According to LDA, Bi2MnSe2Te2 (R3m) has a largest on-site spin moment of 4.433 μ_B.